{"compound": "HfAu2Zn", "space_group": "Fm-3m, no. 225", "system": "(110) surface plane, 9.2 Å thick film", "method": "LDA", "DOS within ~0.2 eV of EF [states/eV per atom]": 0.557}
{"compound": "Ta3Pd", "space_group": "Cmmm, no. 65", "system": "(100) surface plane, 8.6 Å thick film", "method": "GGA-PBEsol", "DOS within ~0.2 eV of EF [states/eV per atom]": 1.039}